HSE06 predicts that an Au substitutional on Pd in InPdTi6 (Pm-3, no. 200) (1 in 4) has a N(E) within ~0.4 eV of EF of 0.657 states/eV per atom.
vdW-DF-cx gives C substituting for P in Ni2PO5 (Fddd) (1 in 4) a N(E) within ~0.4 eV of EF of 0.437 states/eV per atom, a net spin magnetization integrated over the cell of 0.003 μB and a largest single-site spin moment (m_max) of 1.099 μB.